First-principles data

GaAlTeSe (Pm)
functional: PBE+D3(BJ)
energy of mixing from Al2TeSe and Ga2TeSe in the R3m structure: -12.30 meV/atom